TM run on Sn₆CSe₂ (C2/m, monoclinic) finished: formation energy = 0.09 eV/atom
vdW-DF-cx run on Ag7Cu (C2/m) finished: density of states within about 0.2 eV of the Fermi energy = 0.256 states/eV per atom
CAM-B3LYP run on Cd₃ZnS₃Te (P3m1, trigonal), +2% strain along [112̄0], no Poisson relaxation finished: calculated electronic band gap = 3.09 eV
rev-vdW-DF2 run on PtAl (R-3m) finished: mean atomic volume = 17.2 Å^3/atom